According to GGA-PBEsol, fluorite-type MgF2 in Fm-3m (at 16 GPa) has a unit cell dimension a of 4.748 Å, a volumetric mass density of 3.867 g cm⁻³, a ⟨d_NN⟩ of 2.056 Å, a shortest Mg–neighbor distance in the first coordination shell of 2.056 Å, a longest Mg–X distance (X = first-shell neighbor) of 2.056 Å and a relative change in volume ΔV/V_0 of -10.35 %. In the lab, MgF2 (sellaite, P42/mnm) at ambient pressure shows a density of 3.15 g/cm³ (298 K).
At the GGA-PBE level, Sr₃Ru₂O₇ in I4/mmm shows a unit cell dimension a of 3.970 Å, a length of lattice vector c of 20.44 Å, a volumetric mass density of 5.948 g cm⁻³, a ⟨d_NN⟩ of 2.136 Å, a shortest Sr–neighbor distance in the first coordination shell of 2.452 Å and a longest Sr–X distance (X = first-shell neighbor) of 2.818 Å. Experiment gives it a = 3.88, c = 20.68 Å.
At the GGA-PBEsol level, MgCd3SSe3 in R3m shows a unit cell dimension a of 4.235 Å, a length of lattice vector c of 41.45 Å, a volumetric mass density of 4.879 g cm⁻³, a ⟨d_NN⟩ of 2.571 Å, a shortest S–neighbor distance in the first coordination shell of 2.527 Å and a longest S–X distance (X = first-shell neighbor) of 2.562 Å.
According to GGA-PBE, Rb₂Sn₂H₅Br in P4/mmm (P = 3 GPa) has a unit cell dimension a of 4.428 Å, a length of lattice vector c of 10.11 Å, a volumetric mass density of 4.135 g cm⁻³, a ⟨d_NN⟩ of 2.406 Å, a shortest Sn–neighbor distance in the first coordination shell of 2.023 Å and a longest Sn–X distance (X = first-shell neighbor) of 2.214 Å.
According to r²SCAN+D3(BJ), Ta₂WMoS₈ in Pmm2 (-1% isotropic strain within the (010) plane) has a unit cell dimension a of 3.220 Å, a b of 12.24 Å, a length of lattice vector c of 5.590 Å, a volumetric mass density of 6.767 g cm⁻³, a ⟨d_NN⟩ of 2.415 Å and a shortest S–neighbor distance in the first coordination shell of 2.409 Å.
According to PBE+D3(BJ), Mo2Se3Te in P3m1 (-1% uniaxial strain along [11-20]) has a unit cell dimension a of 3.328 Å, a length of lattice vector c of 12.99 Å, a volumetric mass density of 7.462 g cm⁻³, a ⟨d_NN⟩ of 2.556 Å, a shortest Te–neighbor distance in the first coordination shell of 2.699 Å and a longest Te–X distance (X = first-shell neighbor) of 2.706 Å.
According to r²SCAN, WMo3N4 in C2/m has a unit cell dimension a of 12.40 Å, a b of 2.854 Å, a length of lattice vector c of 4.951 Å, a volumetric mass density of 10.89 g cm⁻³, a ⟨d_NN⟩ of 2.161 Å and a cell angle beta (conventional cell) of 113.3 deg.
According to GGA-PBE, ordered Ge₀.₁₂₅Si₀.₈₇₅C in R3m (uniaxially strained by -1% along [0001]) has a unit cell dimension a of 3.118 Å, a length of lattice vector c of 60.53 Å, a volumetric mass density of 3.571 g cm⁻³, a ⟨d_NN⟩ of 1.889 Å, a shortest Ge–neighbor distance in the first coordination shell of 1.931 Å and a longest Ge–X distance (X = first-shell neighbor) of 1.988 Å.